{"formula": "SiH3CH3 adsorbed on Si-terminated NiSi2(111)", "xc": "rev-vdW-DF2", "C-H bond length within the adsorbate [Å]": 1.10, "C-Si bond length within the adsorbate [Å]": 1.88, "longest Si-H bond length within the adsorbate [Å]": 1.50}
{"formula": "a-InGaZnO4 obtained at a quenching rate of 3 K ps⁻¹", "case": "O atom (bonded to 3 Ga; 3.05 Å from the defect) at an O vacancy (charge 0; the missing O was bonded to 2 In, 1 Ga and 1 Zn; nearest metals Zn at 1.5 Å, In at 1.9 Å, Ga at 2.1 Å, In at 3.0 Å and Ga at 3.6 Å)", "xc": "r2SCAN", "remark": "such values missed their lab check; a learned potential made the glass; includes a lasting rearrangement of the glass", "quadrupole coupling C_Q of ¹⁷O [MHz]": 4.87, "field-gradient asymmetry η": 0.57}
{"formula": "α-alumina", "sg": "R-3c, #167", "case": "nearest-neighbor Ge(Al)–H(i) pair, charge -1, spin 1/2, about C3 symmetry, nucleus: Ge with 1 H at 1.48 Å and 3 O at 1.95 Å, part of the defect and with the most spin", "xc": "HSE06", "remark": "the isotropic part lacks core polarization", "isotropic ⁷³Ge hyperfine coupling a [MHz]": -1181, "axial ⁷³Ge hyperfine coupling b (A∥ = a + 2b) [MHz]": -16.5}
{"formula": "copper", "sg": "Fm-3m, #225", "case": "La(Cu) defect", "xc": "r2SCAN + defect scattering theory", "residual resistivity in the dilute limit [μΩ cm per at.%]": 12.5}
{"formula": "zinc-blende GaAs", "sg": "F-43m", "case": "W on Ga's site, charge +1, 2 unpaired electrons, no free-carrier scattering, 1e20 defects/cm³", "xc": "HSE06 (partly with r2SCAN force constants) + T-matrix and Boltzmann transport", "remark": "the same calculation in r2SCAN missed its lab check on dopants that give free carriers; the defect's scattering is probably a little low; leaves out scattering by the defect's spin or reorientation", "reduction of the lattice thermal conductivity at 300 K [%]": 42, "added thermal resistivity at 300 K [m K/kW]": 16}
{"formula": "antipolar o-ZrO2 (Pbca) containing 3.12% La and 3.12% Al on a cation basis plus compensating V_O on 1.56% of the O sublattice", "case": "relaxed lattice parameters and positions (zero stress), one Zr30LaAlO63 SQS, no configurational averaging", "xc": "LDA", "remark": "not checked against measurements", "energy relative to the polar Pca21 phase [meV per formula unit]": -17.3}
{"formula": "SiHCl2* → SiHCl* + Cl* on the Si-terminated tetragonal WSi2(112) surface", "xc": "harmonic transition-state theory on rev-vdW-DF2", "remark": "this method missed its lab check on barriers; the surface itself rearranges", "log10 of the forward rate constant in s⁻¹ (200 °C)": 6.7, "log10 of the forward rate constant in s⁻¹ (300 °C)": 7.7, "log10 of the forward rate constant in s⁻¹ (400 °C)": 8.3, "log10 of the backward rate constant in s⁻¹ (300 °C, per site at unit coverages)": 3.9}
{"formula": "β-Si3N4(0001) with 6.0 NH2 and 6.0 NH per nm²", "case": "etch step (*N)2(*NH)ZrF + HF(g) + H2O(g) → (*N)2ZrF2···*NH2 + H2O(g) (HF adding across the Zr-N back bond (to *NH), with H2O as the proton's relay; Zr in place of the reacting Si atom; the site also has a dative bond to *NH), 1.50 nm² cell", "xc": "transition-state theory on r2SCAN+rVV10", "remark": "this method missed its lab check on barriers", "log10 of the rate constant of crossing the barrier in s⁻¹ (from the adsorbed state, 25 °C)": 6.6, "log10 of the rate constant of crossing the barrier in s⁻¹ (from the adsorbed state, 250 °C)": 9.3, "log10 of the rate constant of crossing the barrier in s⁻¹ (from the adsorbed state, 600 °C)": 10.7}
{"formula": "gaseous [SnF4]2", "xc": "PBE0-D3(BJ)", "shortest Sn-F distance (centre to ligand) [Å]": 1.876, "longest Sn-F distance (centre to ligand) [Å]": 2.155, "intrinsic atomic orbital charge on the central Sn [e]": 2.21, "Bader charge on the central Sn [e]": 2.76, "distance between the two central atoms [Å]": 3.407}
{"formula": "clean Ru(0001)", "case": "reaction HfCl4 → HfCl3* + Cl* at a full inhibitor layer of benzaldehyde (bound by benzaldehyde → C7H5O* + ½ H2; 2.5 per nm²), less one molecule per cell,, at a gas pressure of 10 Pa, in a 1.57 nm² simulation cell", "xc": "transition-state theory on r2SCAN+rVV10", "remark": "not checked against measurements; an unconfirmed saddle; other bonds change too; the inhibitors move aside, over an unknown barrier; the product can fall back, so it assumes a further step that takes 1 s; with estimated vibrations", "log10 of the net rate per site in s⁻¹, ignoring competing reactions (150 °C)": 1.6, "log10 of the net rate per site in s⁻¹, ignoring competing reactions (250 °C)": 1.9, "log10 of the net rate per site in s⁻¹, ignoring competing reactions (350 °C)": 0.8}
{"formula": "the aqueous cleavage of the Si-N bond of Si(NH2)2F-NHSiH3 (a cluster model of silicon nitride) by H2SO4", "case": "3 further explicit waters, etchant at 1 mol/L, its parts already together, an alternative to the lowest path found, associative path", "xc": "LC-ωPBE-D3(BJ)/SMD//B3LYP-D4", "remark": "this method missed its lab check; ωB97M-V's Si-N barriers are far below those from measured etch rates", "Gibbs energy barrier at 25 °C (largest rise from the reactants or any minimum reached first) [kJ/mol]": 42.5}
{"formula": "Zr–O bond cleavage in Zr(OH)3-OZr(OH)3 (a cluster model of ZrO2) by HF2⁻ in aqueous solution", "case": "1 M etchant, 3 more waters treated explicitly, bond from the metal to the incoming group forms first", "xc": "ωB97M-V/SMD//B3LYP-D4", "remark": "this method missed its lab check; includes the metal's uptake of water; the metal may hold too few waters; forms with a further bridge, which can be much lower, were left out", "Gibbs energy of the reactant complex relative to the separated reactants (25 °C) [kJ/mol]": -26.6, "Gibbs energy of the first transition state relative to the separated reactants (Zr-F forms, 25 °C) [kJ/mol]": -13.3, "Gibbs energy of the first intermediate relative to the separated reactants (with the bond whole and a new group other than water on the metal, 25 °C) [kJ/mol]": -97.1, "Gibbs energy of the second transition state relative to the separated reactants (Zr-F forms, 25 °C) [kJ/mol]": -52.6, "Gibbs energy of the second intermediate relative to the separated reactants (with the bond whole and a new group other than water on the metal, 25 °C) [kJ/mol]": -123.6, "Gibbs energy of the third transition state relative to the separated reactants (2 H transfers, 25 °C) [kJ/mol]": -84.9}
{"formula": "α-cristobalite SiO2 (101) with silanol number αOH = 4.9 nm⁻² (single silanols)", "case": "C atom (in C9H23Al2O2; bonded to 3 H and C; one of 4 alike) of the adsorbed product of the step O-SiMe3* + [AlMe2(OiPr)]2 → O-Al2Me3(OiPr)2* + SiMe4 (earlier: SiMe3(NMe2) binds at O-H and loses NMe2 as HNMe2), adsorption density 0.61 nm⁻²", "xc": "HSE06 ΔSCF on r2SCAN+rVV10 geometries", "remark": "its lab check passed, but had no case like this; the product may have lower forms", "core-level C 1s binding energy (from the vacuum level of the adsorbate-free surface, calibrated to one measured line) [eV]": 290.39}
{"formula": "(2×1) Si0.5Ge0.5(100) with one chlorine atom chemisorbed on each atom of the surface dimers", "case": "etch step (*Ge)2(*GeCl)SiCl → the surface without it + SiCl2(g) (SiCl2 leaving, with its neighbour's Cl), at the Si that starts bonded to Cl at 2.04, Ge at 2.38, Ge at 2.39 and Ge at 2.46 Å, whose 2.39 Å bond breaks, whose 2.38 Å bond breaks, whose 2.46 Å bond breaks, 1.22 nm² cell", "xc": "r2SCAN+rVV10", "remark": "for the first to leave a perfect terrace; one random arrangement of the alloy", "zero-point correction to the reaction energy (to the separated products) [eV]": -0.10}
{"formula": "free-standing rutile (P42/mnm) GeO2(110) slab with 4 cation layers", "case": "after in-plane lattice relaxation, areas referred to the as-cut slab, bare surfaces", "xc": "LDA on r2SCAN+rVV10 geometries", "remark": "not checked against measurements", "surface energy (mean of both faces) [J/m2]": 1.2, "energy relative to the bulk rutile (P42/mnm) phase [meV per cation]": 342.5, "magnitude of the difference between its faces' vacuum levels [eV]": 0.00}
{"formula": "gas-phase dissociation ZnMe(NSi2H6)⁻ → ZnMe⁻ + NSi2H6", "xc": "ωB97M-V//ωB97X-D3(BJ)", "remark": "not checked against measurements", "dissociation energy at 0 K [eV]": 3.42}
{"formula": "atomic Cl adsorbed on Si-terminated C54-TiSi2(111) precovered with 3.7 N(CH3)2 per nm²", "case": "lateral cell area: 1.36 nm²", "xc": "rev-vdW-DF2", "shortest bond from adsorbate Cl to surface Si [Å]": 2.22}
{"formula": "amorphous InGaZnO_x (In/Ga/Zn molar ratio 2/2/1)", "case": "O atom (bonded to 2 In, 1 Ga and 1 Zn; 3.00 Å from the defect) at interstitial H (charge +1; as a hydroxyl; nearest metals Ga at 2.3 Å, Zn at 2.6 Å, Ga at 2.9 Å, In at 3.1 Å and Ga at 3.2 Å)", "xc": "r2SCAN", "remark": "not checked against measurements; a learned potential made the glass; includes a lasting rearrangement of the glass; without the cell's charged background, about 0.2 eV higher per unit of positive charge; with the core hole its sign may differ", "initial-state O 1s binding-energy shift (relative to its element's mean in the defect-free film) [eV]": 0.94, "initial-state O 1s binding-energy shift (relative to the same atom without the defect) [eV]": -0.02}
{"formula": "indium gallium oxide (amorphous, 1 In per 2 Ga)", "case": "In atom (neighbours O at 2.05, 2.12, 2.18, 2.21, 2.30 and 2.55 Å; nearest metal Ga at 3.15 Å; 5.31 Å from the defect) at an O vacancy holding one H (charge 0; as H on metal; the missing O was bonded to 1 In and 3 Ga; nearest metals Ga at 2.1 Å, In at 2.1 Å, Ga at 2.3 Å, Ga at 2.4 Å and Ga at 3.3 Å)", "xc": "LAK on r2SCAN geometries", "remark": "not checked against measurements; a learned potential made the glass; the isotropic part lacks core polarization; this form is never the stable one in HSE06", "isotropic ¹¹⁵In hyperfine coupling [MHz]": 22.0, "principal ¹¹⁵In hyperfine value (smallest in size) [MHz]": 20.7, "principal ¹¹⁵In hyperfine value (middle in size) [MHz]": 20.9, "principal ¹¹⁵In hyperfine value (largest in size) [MHz]": 24.4}
{"formula": "aqueous [In(HP2O7)(OH)(H2O)3]⁻", "case": "octahedral, singlet, ligand bound by 2 phosphoryl O, protonated at phosphoryl O; ligand, in any protonation state: pyrophosphate", "xc": "ωB97M-V/SMD//B3LYP-D4 with no outer waters", "lowest Wiberg bond order from In to the ligand's phosphoryl O": 0.35, "highest Wiberg bond order from In to the ligand's phosphoryl O": 0.39, "Wiberg bond order from In to hydroxide": 0.59, "lowest Wiberg bond order from In to water": 0.26, "highest Wiberg bond order from In to water": 0.29}
{"formula": "H2S on hydroxylated bixbyite In2O3(111) with 3.4 bridging OH per nm²", "case": "non-dissociative adsorption, θ = 0.56 nm⁻²", "xc": "rev-vdW-DF2//r2SCAN+rVV10", "remark": "not checked against measurements; at best metastable, as a reacted form is lower in r2SCAN+rVV10", "adsorption energy (negative if bound) [eV]": -0.56}
{"formula": "short-circuited VN(111)/Hf0.5Zr0.5O2(001)/VN(111) capacitor with a polar Pca2_1 film and V-terminated electrodes", "case": "8 cation planes thick, ordered alloy, rock-salt VN strained to fit the film, abrupt single-domain model, polarization counted from cubic fluorite, at the interface that the polarization points away from", "xc": "r2SCAN+rVV10", "remark": "not checked against measurements", "areal density of contacts from the film's O to the electrode's V [per nm²]": 22.7, "shortest length of contacts from the film's O to the electrode's V [Å]": 2.00, "mean length of contacts from the film's O to the electrode's V [Å]": 2.17, "areal density of contacts from the film's Hf to the electrode's V [per nm²]": 12.6, "shortest length of contacts from the film's Hf to the electrode's V [Å]": 2.85, "mean length of contacts from the film's Hf to the electrode's V [Å]": 3.41}
{"formula": "3C-silicon carbide", "case": "Y(Si) defect, charge state -1, free-carrier scattering neglected, defect concentration 1 × 10²⁰ cm⁻³, T = 300 K, RTA", "xc": "PBEsol (partly with r2SCAN force constants) + T-matrix and Boltzmann transport", "remark": "the same calculation in r2SCAN missed its lab check on dopants that give free carriers; the defect's scattering is probably a little low; may not be converged in the phonon mesh; from a small supercell, whose images affect the defect strongly", "phonon frequency (below which 50% of the heat is carried) [THz]": 2.7, "phonon mean free path (below which 50% of the heat is carried) [nm]": 460}
{"formula": "clean Mo(110)", "case": "reaction OMe* → O* + CH3* (ligand's decomposition on a metal; following MeOH → OMe* + H), lateral cell area of 1.12 nm²", "xc": "r2SCAN+rVV10", "remark": "a structure isn't fully relaxed", "activation barrier [eV]": 1.28, "reverse barrier [eV]": 2.85}
{"formula": "H2SO4-mediated Sn–O bond scission in the SnO2 model cluster Sn(OH)3-OSn(OH)3 in water", "case": "via initial addition of the incoming ligand to the metal, 1 M etchant as a preformed complex, 3 added explicit waters", "xc": "ωB97M-V/C-PCM//B3LYP-D4", "remark": "this method missed its lab check; in ωB97M-V/SMD it lies below a neighboring minimum, so is no barrier from that side; includes the metal's uptake of water; the metal may hold too few waters; forms with a further bridge, which can be much lower, were left out", "Gibbs energy of the second transition state relative to the separated reactants (H transfer, 25 °C) [kJ/mol]": -105.1}
{"formula": "an isolated pair of neutral Ru and Sb atoms", "case": "lowest electronic state found, spin-unrestricted", "xc": "scalar-relativistic r2SCAN", "expectation value of S² (0.8 Å apart)": 0.76, "expectation value of S² (0.9 Å apart)": 3.76, "expectation value of S² (1 Å apart)": 3.76, "expectation value of S² (1.1 Å apart)": 3.76, "expectation value of S² (1.2 Å apart)": 3.76, "expectation value of S² (1.3 Å apart)": 0.81}
{"formula": "gaseous CHCl2Br", "case": "name: bromodichloromethane", "xc": "binary-encounter-Bethe (BEB) theory on Hartree-Fock orbitals with an ωB97M-V threshold", "remark": "not checked against measurements", "electron-impact ionization rate coefficient (Maxwellian electrons, kT = 2 eV) [m³/s]": 2.2e-16, "electron-impact ionization rate coefficient (Maxwellian electrons, kT = 3 eV) [m³/s]": 2.1e-15, "electron-impact ionization rate coefficient (Maxwellian electrons, kT = 5 eV) [m³/s]": 1.5e-14, "electron-impact ionization rate coefficient (Maxwellian electrons, kT = 10 eV) [m³/s]": 8.2e-14}
{"formula": "gaseous V(NMe2)⁻", "case": "quartet, anion of: (dimethylamido)vanadium", "xc": "ωB97X-D3(BJ)", "V-N distance [Å]": 1.930}
{"formula": "the aqueous cleavage of the Ge-H bond of Ge(GeH3)2(OH)-H (a cluster model of germanium) by OH⁻", "case": "3 further explicit waters, etchant at 1 mol/L, associative path", "xc": "ωB97M-V/C-PCM//B3LYP-D4", "remark": "this method missed its lab check; the change with temperature is unreliable; rough, as its top isn't a saddle; ωB97M-V's barriers for Ge and SiGe are far above those from measured etch rates", "log10 of the Eyring rate per bond in s⁻¹ (80 °C, 1 mol/L of etchant)": -2.6}
{"formula": "Sn-doped polar orthorhombic (Pca2_1) ZrO2 with Sn on 3.12% of the cation sites and uncompensated vacancies on 3.12% of the O sites", "case": "no applied stress, Zr31SnO62 quasirandom supercell (one configuration), homogeneous reversal via polar-spacer layer interchange", "xc": "HSE06 on r2SCAN+rVV10 geometries", "remark": "not checked against measurements", "switching barrier [meV per formula unit]": 29.5}
{"formula": "HfO2/SiO2 on (001) Si0.75Ge0.25 coherently strained to silicon", "case": "interstitial H (charge -1; 7.5 Å into the Si0.75Ge0.25 from the Si0.75Ge0.25/SiO2 interface at the channel's lower face; nearest its centre are H at 0.0 Å, Si at 1.6 Å and Ge at 2.4 Å) in a stack", "xc": "PBEsol on HSE06 geometries", "remark": "atoms' shifts narrowly missed their lab check; one small model of the interface; the alloy is an ordered stand-in", "initial-state Si 2p binding-energy shift caused by the defect (one atom 4.5 Å from the defect's centre, the higher in value of 2 sorts there) [eV]": -0.15}
{"formula": "the gas-phase ion-pair formation e⁻ + AcOEt → CH3C(O)OCH2⁺ + CH3⁻ + e⁻", "case": "parent molecule: ethyl acetate", "xc": "B2GP-PLYP-D3(BJ)//ωB97X-D3(BJ)", "remark": "not checked against measurements", "thermochemical threshold energy at 0 K [eV]": 10.86}